Calculations on the (110) TiNbRu$_{2}$ surface (P4/mmm, #123) (4.3 Å slab) with r²SCAN yield a mean distance to the nearest neighbour of 2.548 Å, a distance between the film's outermost nuclei of 2.237 Å and a shortest distance between two atoms of 2.510 Å.
Calculations on a film, in (110) orientation, of Mg$_{3}$La$_{4}$Sc (ca. 11 Å thick, outermost lanthanum exchanged for yttrium) with PBEsol yield a mean distance to the nearest neighbour of 3.198 Å, a height between the outermost atoms of 8.522 Å and a distance from a replaced site to the nearest atom of the rest of the film of 3.106 Å.
Calculations on a film, in (001) orientation, of MgPd$_{2}$As (≈8-Å-thick layer with the outermost Mg substituted by Zn, indices in the ordered crystal's lattice basis) with PBEsol yield a mean distance to the nearest neighbour of 2.514 Å, a height between the outermost atoms of 7.316 Å and a distance from a replaced site to the nearest atom of the rest of the film of 2.624 Å.
With r²SCAN, we obtain for the (110) BaCd$_{2}$ surface (Imma, #74) (8.8 Å slab) a mean distance to the nearest neighbour of 3.123 Å, a distance between the film's outermost nuclei of 7.795 Å and a shortest distance between two atoms of 2.929 Å.
Calculations on the (100) Pt$_{4}$ZnAl$_{3}$ surface (I4/mmm, #139) (8.0 Å slab) with r²SCAN yield a mean distance to the nearest neighbour of 2.566 Å, a distance between the film's outermost nuclei of 6.327 Å and a shortest distance between two atoms of 2.482 Å.
With r²SCAN, we obtain for the (11$\bar{2}$0) NiAu$_{2}$Sb$_{6}$ surface (P$\bar{3}$1m, #162) (10.2 Å slab) a mean distance to the nearest neighbour of 2.604 Å, a distance between the film's outermost nuclei of 9.114 Å and a shortest distance between two atoms of 2.433 Å.
With PBEsol, we obtain for a (110) film of ZrPd2In (about 9 Å thick, with Mg for the outermost In) a mean distance to the nearest neighbour of 2.708 Å, a height between the outermost atoms of 7.280 Å and a distance from a replaced site to the nearest atom of the rest of the film of 2.789 Å.
With r²SCAN, we obtain for the (10$\bar{1}$1) TiCo$_{6}$Si$_{6}$ surface (P6/mmm, #191) (7.3 Å slab) (remark: doubtful) a mean distance to the nearest neighbour of 2.306 Å, a distance between the film's outermost nuclei of 5.986 Å and a shortest distance between two atoms of 2.223 Å.
With HSE06, we obtain for the (100) Cs$_{2}$GeF$_{2}$Cl$_{4}$ surface (I4/mmm, #139) (10.5 Å slab) a mean distance to the nearest neighbour of 2.399 Å, a distance between the film's outermost nuclei of 10.23 Å and a shortest distance between two atoms of 1.793 Å.
Calculations on the (110) Ta$_{3}$Mo$_{2}$Fe surface (P4/mmm, #123) (8.9 Å slab) with PBEsol yield a mean distance to the nearest neighbour of 2.614 Å, a distance between the film's outermost nuclei of 6.692 Å and a shortest distance between two atoms of 2.447 Å.
Calculations on a film, in (010) orientation, of ZrTaC$_{2}$ (ca. 9 Å thick, outermost tantalum exchanged for aluminum) with PBEsol yield a mean distance to the nearest neighbour of 2.193 Å, a height between the outermost atoms of 6.877 Å and a distance from a replaced site to the nearest atom of the rest of the film of 2.148 Å.
Calculations on Sb3Se4 (C2/m) with r2SCAN+D3(BJ) (remark: doubtful: the cells may differ in a second way, such as a distortion that only some of them made, so their differences needn't come from the stated change) yield a mean distance to the nearest neighbour of 2.811 Å.